r²SCAN+rVV10 gives Bi1 Ge2 La4 (space group I-42d, No. 122) a density ρ of 7.02 g/cm³, a ΔE vs. competing phases of 19 meV/atom, a cohesive energy of 4.96 eV/atom and a DOS at the Fermi level of 0.75 per eV per atom.
Measurements on Al3 C5 Zr3 (P63/mmc) find a density of 5.02 g/cm³ (ceramic). r2SCAN gives Al3 C5 Zr3 (space group P63/mmc, No. 194) a density ρ of 5.14 g/cm³, a ΔE vs. competing phases of -3 meV/atom, a cohesive energy of 6.68 eV/atom and a DOS at the Fermi level of 0.08 per eV per atom.
r2SCAN gives In1 Zn2 Zr1 (space group P4/mmm, No. 123) a density ρ of 7.72 g/cm³, a ΔE vs. competing phases of -5 meV/atom, a cohesive energy of 3.12 eV/atom and a DOS at the Fermi level of 0.33 per eV per atom.
r2SCAN gives Al4 Er2 Os1 Si2 (space group I4/mmm, No. 139) a density ρ of 6.83 g/cm³, a ΔE vs. competing phases of 20 meV/atom and a DOS at the Fermi level of 0.38 per eV per atom.
Measurements on Fe2SiO4 (Fd-3m) find a density of 4.85 g/cm³ (spinel). r²SCAN+U gives γ-Fe2SiO4 a density ρ of 4.82 g/cm³ and a ΔE vs. competing phases of 16 meV/atom.
In the lab, GdAlO3 (Pnma) shows a density of 7.44 g/cm³ (perovskite, from unit-cell volume). r2SCAN gives GdAlO3 perovskite (space group Pnma) a density ρ of 7.44 g/cm³, a ΔE vs. competing phases of -19 meV/atom and a cohesive energy of 6.81 eV/atom.
r²SCAN+rVV10 gives Bi1 C1 Sc2 (space group P63/mmc, No. 194) a density ρ of 6.93 g/cm³, a ΔE vs. competing phases of -51 meV/atom, a cohesive energy of 5.48 eV/atom and a DOS at the Fermi level of 0.27 per eV per atom.
r2SCAN gives Al1 In32 O72 Sc15 (space group P3, No. 143) a density ρ of 6.20 g/cm³, a ΔE vs. competing phases of 45 meV/atom and a cohesive energy of 5.34 eV/atom.